Computed values

Mo [Im-3m], V on Mo's site at the ⟨100⟩ edge dislocation, Burgers vector ⟨100⟩, line along ⟨011⟩, glide plane (011), one defect per 8.9 Å of line / PBEsol / shortest bond length of V at the dislocation core 2.46 Å / Löwdin Q(V), core site 0.25 e / separation between the most favourable binding site and the centre of the dislocation core 1.7 Å / excess Voronoi cell volume at its preferred segregation site in the solute-free core -6.2 %
amorphous InGaZnO4, O atom (bonded to 2 In and 1 Ga; 3.06 Å from the defect) at an O vacancy with one H 3.5 Å away (charge -1; as H on metal; the missing O was bonded to 3 In and 1 Ga; the metals nearest to the vacant site are In at 1.6 Å, In at 1.8 Å, In at 2.2 Å, Zn at 3.5 Å and Ga at 3.6 Å) / r2SCAN (remark: not checked against measurements; a learned potential made the glass; metals trap two of the electrons, and in HSE06 such forms are almost never as stable as charge +1; without the cell's charged background, about 0.2 eV higher per unit of positive charge; with the core hole its sign may differ) / initial-state O 1s core-level binding energy shift relative to the O average in the defect-free film -0.27 eV / O 1s BE shift (initial state only, same atom, defective minus pristine) -0.11 eV
clean (-111) surface of monoclinic HfO2, one impact of a neutral 25 eV Ar atom, incident at 75° from the normal, on a line that passes 1.67 Å from Hf 0.9 Å below the top and 1.94 Å from O 0.4 Å below the top, slab at 0 K / r2SCAN molecular dynamics (remark: not checked against measurements; one trajectory, not a mean) / number of substrate bonds left broken 0.00
wurtzite GaN, substitutional silicon on the gallium site adjacent to substitutional lithium on the gallium site, charge +1, spin 1, about C1 symmetry / PBEsol on HSE06 geometries / spin population summed over all Ga atoms 0.01 electrons / spin population summed over all Li atoms 0.04 electrons / spin population summed over all N atoms 1.96 electrons / spin population summed over all Si atoms 0.00 electrons